Computed values

## C in Fd-3m, Be on C's site next to O on C's site, charge +1, spin 1/2, about Cs symmetry, nucleus: C with 4 C at 1.53 to 1.55 Å, 2.42 Å from the atom with the most spin
HSE06 results
¹³C hyperfine tensor eigenvalue with the smallest absolute value: 10.5 MHz
¹³C hyperfine principal value A$_{2}$ (intermediate in magnitude): 10.9 MHz
largest-magnitude principal value of the ¹³C hyperfine tensor: 25.8 MHz
core-polarization contribution to the ¹³C isotropic hyperfine coupling constant: -5.30 MHz

## 4H-SiC in P6$_{3}$mc, chlorine replacing carbon adjacent to vanadium replacing silicon, 4H polytype, charge +2, spin 1, on the quasi-cubic site of C and the quasi-cubic site of Si, about C3v symmetry, nucleus: C with 4 Si at 1.93 to 1.96 Å and 1 V at 2.41 Å, 2.41 Å from the atom with the most spin
HSE06 results
¹³C hyperfine tensor eigenvalue with the smallest absolute value: -3.16 MHz
¹³C hyperfine principal value A$_{2}$ (intermediate in magnitude): -3.64 MHz
largest-magnitude principal value of the ¹³C hyperfine tensor: -3.64 MHz
core-polarization contribution to the ¹³C isotropic hyperfine coupling constant: -0.88 MHz